Computed values

According to DFT-r2SCAN, Zn2(NH2)F3(001) [#59] has an E_surf of 0.17 J m-2.